Compound	Space group	System	Theory	Remark	Equilibrium activation energy for diffusion by the Nb vacancy mechanism, relative to its most stable site (Nb-rich limit) [eV]	Q (V_Nb mechanism, equilibrium, N-rich, from the most stable site) [eV]
Nb4N3	I4/mmm	dissolved Ni, chemical potentials bounded by the elemental phases or spontaneous vacancy formation, competing compounds not considered	PBEsol on r²SCAN geometries	the same calculation in r2SCAN missed its lab check; this route is in doubt	5.95	3.20